First-principles data

- Sr2Pt7Al12 [P-6, hexagonal]: r²SCAN wavelength (dip in reflectance) 400 nm, reflectance (dip in reflectance) 43 %
- GdMgZn2 [Fm-3m, cubic]: r²SCAN wavelength (dip in reflectance) 390 nm, reflectance (dip in reflectance) 46 %
- Heusler Co2HfSn [Fm-3m, cubic]: r²SCAN wavelength (dip in reflectance) 520 nm, reflectance (dip in reflectance) 45 %
- Ag2CuGaSe4 [I-4]: r²SCAN wavelength (dip in reflectance) 580 nm, reflectance (dip in reflectance) 3 %